Simulation summary

We ran HSE06-D3(BJ) on r2SCAN+rVV10 geometries on a parallel bilayer of WSi2N4 sliding from AbBcBbA BcCaCcB to AbBcBbA CaAbAaC stacking (under a vertical pressure of 8 GPa, sites lettered from the bottom, anions in capitals) (remark: not checked against measurements) and found that its Δ(V_vac,top − V_vac,bottom) is -674.9 mV and its reversible 2D polarisation P_⊥ (half the absolute change in perpendicular dipole moment per unit area) is 2.988 pC/m. When a bilayer of GaSe-type GaInS2 (S-Ga-In-S from the bottom) on ZrS2 sliding from AbC AbbA to AbC BccB stacking (sites lettered from the bottom, anions in capitals, strained to a common lattice) is calculated with HSE06-D3(BJ) on r2SCAN+rVV10 geometries (remark: not checked against measurements), the Δ(V_vac,top − V_vac,bottom) is 2.7 mV and the reversible 2D polarisation P_⊥ (half the absolute change in perpendicular dipole moment per unit area) is 0.012 pC/m. We ran HSE06-D3(BJ) on r2SCAN+rVV10 geometries on a bilayer of GaSe-type GaInS2 (S-Ga-In-S from the bottom) on SnS2 sliding from AbC AbbA to AbC BccB stacking (sites lettered from the bottom, anions in capitals, strained to a common lattice) (remark: not checked against measurements) and found that its Δ(V_vac,top − V_vac,bottom) is 3.5 mV and its reversible 2D polarisation P_⊥ (half the absolute change in perpendicular dipole moment per unit area) is 0.015 pC/m. When a parallel bilayer of WGe2N4 sliding from AbBcBbA BcCaCcB to AbBcBbA CaAbAaC stacking (sites lettered from the bottom, anions in capitals) is calculated with HSE06-D3(BJ) on r2SCAN+rVV10 geometries (remark: not checked against measurements), the Δ(V_vac,top − V_vac,bottom) is -242.2 mV and the reversible 2D polarisation P_⊥ (half the absolute change in perpendicular dipole moment per unit area) is 1.072 pC/m. When parallel bilayer GaSe-type AlSe, AbbA BccB to AbbA CaaC sliding pathway (sites lettered from the bottom, anions in capitals) is calculated with HSE06-D3(BJ) on r2SCAN+rVV10 geometries (remark: not checked against measurements), the Δ(V_vac,top − V_vac,bottom) is -3.2 mV and the reversible 2D polarisation P_⊥ (half the absolute change in perpendicular dipole moment per unit area) is 0.014 pC/m. When a bilayer of α-In2Se3-type Al2Se3 (fourfold side down) sliding from AbBcA BaAcB to AbBcA CbBaC stacking (sites lettered from the bottom, anions in capitals) is calculated with optB86b-vdW (remark: not checked against measurements; rough, as the gap is nearly or fully closed), the Δ(V_vac,top − V_vac,bottom) is 10.2 mV and the reversible 2D polarisation P_⊥ (half the absolute change in perpendicular dipole moment per unit area) is 0.045 pC/m. We ran r2SCAN+rVV10 on an antiparallel bilayer of Bi2Se3 sliding from AbCaB CbAcB to AbCaB AcBaC stacking (sites lettered from the bottom, anions in capitals) (remark: not checked against measurements) and found that its Δ(V_vac,top − V_vac,bottom) is -24.4 mV, its reversible 2D polarisation P_⊥ (half the absolute change in perpendicular dipole moment per unit area) is 0.108 pC/m, its binding energy between the layers is 17.88 meV/Å^2, its interlayer sliding barrier is 25.70 meV per unit cell, its barrier height per unit area along the sliding path is 1.742 meV/Å^2 and its theoretical shear strength for interlayer slip is 374 MPa. We ran HSE06-D3(BJ) on r2SCAN+rVV10 geometries on a bilayer of GaSe-type GaInS2 (S-Ga-In-S from the bottom) sliding from AbbA BccB to AbbA CaaC stacking (sites lettered from the bottom, anions in capitals) (remark: not checked against measurements) and found that its Δ(V_vac,top − V_vac,bottom) is -5.4 mV and its reversible 2D polarisation P_⊥ (half the absolute change in perpendicular dipole moment per unit area) is 0.024 pC/m.